With r2SCAN on r2SCAN+rVV10 geometries, we obtain for an unsupported (010) nanosheet comprising 6 cationic layers of antipolar Pbca-ZrO2 (orientation given for a 10.1 × 5.3 × 5.1 Å bulk cell, each surface carrying 5 adsorbed H2O per 51 Å²) (remark: not checked against measurements) an energy above the monoclinic bulk (space group P21/c), with H2O referenced to the free molecule at 0 K of -34.5 meV per cation and an E_rel of the parent crystal (reference: bulk monoclinic P21/c) of 39.8 meV per cation.

With PBEsol on r2SCAN+rVV10 geometries, we obtain for a vacuum-separated HfO2 (101) slab containing 5 cation planes and constructed from the tetragonal structure (space group P42/nmc) (orientation given for a 3.6 × 3.6 × 5.2 Å bulk cell, each surface carrying 5 adsorbed H2O per 45 Å²) (remark: not checked against measurements; it may have no barrier to the lower form; only metastable) an energy above the monoclinic bulk (space group P21/c), with H2O referenced to the free molecule at 0 K of -51.0 meV per cation.